Simulation summary

Calculations on a Zn atom (bonded to 4 O at 1.87 to 2.13 Å) in amorphous InGaZnO4 of low density (5.24 g/cm³) (defect-free, quenched sample 7) with HSE06 on r²SCAN geometries (remark: such values missed their lab check; a learned potential made the glass; the sign means little, as η is near 1) yield a quadrupole coupling C_Q of ⁶⁷Zn of -29.2 MHz.